Computed values

Crystal  System  Functional  Lowest zone-centre optic mode frequency (negative when imaginary) [cm-1]
AsSbSeTe2  sheet, +6% biaxial strain in its plane  MACE-MPA-0 (machine-learned potential)  -42.81